Computed values

Q: What does PBE0-D3(BJ)//ωB97X-D3(BJ) give for the gas-phase dissociation W(CO)4(NMe3) → W(CO)4 + NMe3 (remark: not checked against measurements)?
A: The BDE(0 K) is 1.73 eV.

Q: What does ωB97M-V//ωB97X-D3(BJ) give for the gas-phase dissociation MoO2(NH2)(iPr-amd) → MoO2(NH2) + iPr-amd (iPr-amd: N,N'-diisopropylacetamidinato) (remark: not checked against measurements)?
A: The BDE(0 K) is 3.73 eV.

Task: estimate the r2SCAN-D4//ωB97X-D3(BJ) result for the gas-phase dissociation MnCp(CO)2(PF3) → Mn(CO)2(PF3) + Cp (remark: not checked against measurements; the double hybrid and the other functionals disagree).
Answer: BDE(0 K) 4.89 eV

Q: What does PBE0-D3(BJ)//ωB97X-D3(BJ) give for the gas-phase dissociation Pt(MeCp)HMe2 → Pt(MeCp)HMe + CH3 (remark: not checked against measurements)?
A: The BDE(0 K) is 2.28 eV.

Task: estimate the r2SCAN-D4//ωB97X-D3(BJ) result for the gas-phase dissociation Nb(O)H(OiPr)2 → Nb(O)H(OiPr) + OiPr (remark: not checked against measurements).
Answer: BDE(0 K) 4.85 eV

Q: What does B2GP-PLYP-D3(BJ)//ωB97X-D3(BJ) give for the isolated pyridine adduct WOCl4(py) with one O atom split off to give WCl4(py) (py: pyridine) (remark: not checked against measurements)?
A: The BDE(0 K) is 6.15 eV.

Q: What does B2GP-PLYP-D3(BJ)//ωB97X-D3(BJ) give for the gas-phase dissociation Ti(NMe2)3(O2CH) → Ti(NMe2)3 + O2CH (remark: not checked against measurements)?
A: The BDE(0 K) is 5.43 eV.

Task: estimate the B2GP-PLYP-D3(BJ)//ωB97X-D3(BJ) result for the gas-phase dissociation Mo(CO)4(py) → Mo(CO)3(py) + CO (py: pyridine) (remark: not checked against measurements).
Answer: BDE(0 K) 1.61 eV

Q: What does ωB97M-V//ωB97X-D3(BJ) give for the gas-phase dissociation Hf(NMe2)3(O2CH) → Hf(NMe2)3 + O2CH (remark: not checked against measurements)?
A: The BDE(0 K) is 6.05 eV.

Task: estimate the CCSD(T)//ωB97X-D3(BJ) result for the gas-phase dissociation nacnac → CH3NCCHC(CH3)NCH3 + CH3 (parent molecule: the neutral radical of the N,N'-dimethyl-2,4-pentanediiminato ligand) (remark: not checked against measurements).
Answer: BDE(0 K) 1.67 eV

Task: estimate the B2GP-PLYP-D3(BJ)//ωB97X-D3(BJ) result for the gas-phase dissociation LaCl3(PMe3) → LaCl2(PMe3) + Cl (remark: not checked against measurements).
Answer: BDE(0 K) 5.68 eV

Q: What does B2GP-PLYP-D3(BJ)//ωB97X-D3(BJ) give for the gas-phase dissociation MnCp(CO)(PF3) → MnCp(PF3) + CO (remark: not checked against measurements; a ground state's spin is unsure; spin-contaminated)?
A: The BDE(0 K) is 1.83 eV.

Task: estimate the PBE0-D3(BJ)//ωB97X-D3(BJ) result for the gas-phase dissociation Pt(vtms)(CO)2 → Pt(CO)2 + SiMe3(vinyl) (vtms: vinyltrimethylsilane) (remark: not checked against measurements).
Answer: BDE(0 K) 1.40 eV

Task: estimate the B2GP-PLYP-D3(BJ)//ωB97X-D3(BJ) result for gas-phase removal of the THF ligand from WF6(thf) to give bare WF6 (thf: tetrahydrofuran) (remark: not checked against measurements).
Answer: BDE(0 K) 0.26 eV

Task: estimate the r2SCAN-D4//ωB97X-D3(BJ) result for the gas-phase dissociation Sn(MeCp)2 → Sn(MeCp) + MeCp (remark: not checked against measurements).
Answer: BDE(0 K) 2.51 eV

Task: estimate the r2SCAN-D4//ωB97X-D3(BJ) result for Pd(NH2)(acac)(g) → Pd(NH2)(g) + acac(g) (acac: acetylacetonato) (remark: not checked against measurements).
Answer: BDE(0 K) 3.20 eV

Task: estimate the PBE0-D3(BJ)//ωB97X-D3(BJ) result for the gas-phase dissociation Fe(CO)4(NMe3) → Fe(CO)3(NMe3) + CO (remark: not checked against measurements; the double hybrid and the other functionals disagree).
Answer: BDE(0 K) 1.08 eV

Q: What does B2GP-PLYP-D3(BJ)//ωB97X-D3(BJ) give for the gas-phase dissociation LaCl2(OtBu) → LaCl2 + OtBu (remark: not checked against measurements)?
A: The BDE(0 K) is 5.11 eV.

Task: estimate the B2GP-PLYP-D3(BJ)//ωB97X-D3(BJ) result for the reaction AsH2(NiPr2)(g) → AsH(NiPr2)(g) + H(g) (remark: not checked against measurements).
Answer: BDE(0 K) 2.66 eV

Task: estimate the ωB97M-V//ωB97X-D3(BJ) result for the gas-phase dissociation PH2(hmds) → PH2 + hmds (hmds: bis(trimethylsilyl)amido) (remark: not checked against measurements).
Answer: BDE(0 K) 3.44 eV

Task: estimate the B2GP-PLYP-D3(BJ)//ωB97X-D3(BJ) result for the gas-phase dissociation S(OH)(OtBu) → S(OH) + OtBu (remark: not checked against measurements).
Answer: BDE(0 K) 2.79 eV

Task: estimate the r2SCAN-D4//ωB97X-D3(BJ) result for the gas-phase dissociation Mg(EtCp)F → Mg(EtCp) + F (remark: not checked against measurements).
Answer: BDE(0 K) 5.99 eV

Q: What does PBE0-D3(BJ)//ωB97X-D3(BJ) give for the gas-phase dissociation CoCp(CO)(NCMe) → CoCp(NCMe) + CO (NCMe: acetonitrile) (remark: not checked against measurements; the double hybrid and the other functionals disagree; a ground state's spin is unsure)?
A: The BDE(0 K) is 0.98 eV.

Task: estimate the PBE0-D3(BJ)//ωB97X-D3(BJ) result for the gas-phase dissociation CrO2(OiPr)2 → CrO(OiPr)2 + O (remark: not checked against measurements; the double hybrid and the other functionals disagree).
Answer: BDE(0 K) 4.20 eV

Q: What does B2GP-PLYP-D3(BJ)//ωB97X-D3(BJ) give for the gas-phase dissociation Nb(SiMe3)Cl4 → NbCl4 + SiMe3 (remark: not checked against measurements)?
A: The BDE(0 K) is 1.80 eV.

Task: estimate the PBE0-D3(BJ)//ωB97X-D3(BJ) result for the gas-phase dissociation SbMe2(NiPr2) → SbMe2 + NiPr2 (remark: not checked against measurements).
Answer: BDE(0 K) 2.08 eV